Simulation summary

At the r²SCAN level, a (001)-oriented surface of NiCu intermetallic (#12) (7.7 Å thin film) (remark: doubtful) shows a work function of 4.31 eV. At the HSE06 level, a (110)-oriented surface of MnPd<sub>4</sub> intermetallic (#87) (4.3 Å thin film) (remark: not the ground state) shows a work function of 4.57 eV. At the HSE06 level, a (110)-oriented surface of tungsten molybdenum germanide (WMoGe<sub>4</sub>) (#123) (7.0 Å thin film) shows a work function of 4.42 eV. At the r²SCAN level, the point defect Ge<sub>O</sub> (site 1 of 3) in gamma-Ti<sub>3</sub>O<sub>5</sub> (on 1 of 20 sublattice sites) (remark: doubtful: the average over energy may be far from the value at the Fermi level itself, and can even change the other way) shows a density of states within about 0.4 eV of the Fermi level of 0.610 states/eV per atom.